Computed values

NaCl-type terbium monoselenide by r2SCAN → optical dielectric constant (real part, 633 nm) -5.9, imaginary part of the dielectric function at 633 nm 1.9
tetragonal Ag₄Au₄Ga (space group I4/mmm) by r2SCAN → optical dielectric constant (real part, 633 nm) -17, imaginary part of the dielectric function at 633 nm 6.2
AuGaCl5 (space group C2/c) by r2SCAN+rVV10 → optical dielectric constant (real part, 633 nm) 2.4, imaginary part of the dielectric function at 633 nm 0.48
orthorhombic CaLa₄Bi₅ (space group Immm) by r2SCAN+rVV10 → optical dielectric constant (real part, 633 nm) 6.4, imaginary part of the dielectric function at 633 nm 8.1
orthorhombic La₃Rh₄Zn₄ (space group Immm) by r2SCAN → optical dielectric constant (real part, 633 nm) -3.4, imaginary part of the dielectric function at 633 nm 27
cubic ordered Ta₀.₅Nb₀.₅Co₂ (space group F4̄3m) by r2SCAN → optical dielectric constant (real part, 633 nm) -2.2, imaginary part of the dielectric function at 633 nm 27
BiU2N2 (space group I4/mmm) by r2SCAN → optical dielectric constant (real part, 633 nm) 10, imaginary part of the dielectric function at 633 nm 14
tetragonal SrAgTe₂ (space group I4/mmm) by r2SCAN+rVV10 → optical dielectric constant (real part, 633 nm) 4.2, imaginary part of the dielectric function at 633 nm 1.6
BaRhGa4 (space group Pmma) by r2SCAN → optical dielectric constant (real part, 633 nm) 1.2, imaginary part of the dielectric function at 633 nm 19
HfNb2Ge (space group Cmcm) by r2SCAN → optical dielectric constant (real part, 633 nm) -3.1, imaginary part of the dielectric function at 633 nm 23
tetragonal CaPt₂Ge₂ (space group P4/nmm) by r2SCAN → optical dielectric constant (real part, 633 nm) -11, imaginary part of the dielectric function at 633 nm 13
monoclinic Ag₃Zn₂ (space group C2/m) by r2SCAN → optical dielectric constant (real part, 633 nm) -17, imaginary part of the dielectric function at 633 nm 5.6